| Formula | Space group | System | Functional | Result |
|---|---|---|---|---|
| orthorhombic ZrTaC2 | Pmm2, No. 25 | -0.5% biaxial strain parallel to (010) | PBE | longest distance from Ta to its first shell of neighbours 2.287 Å; strain normal to the (010) plane 0.274 % |
| orthorhombic ditantalum pentoxide (Ta2O5) | Pmmn, No. 59 | -0.5% [001] uniaxial strain | PBE | longest distance from Ta to its first shell of neighbours 2.226 Å; mean transverse strain 0.089 % |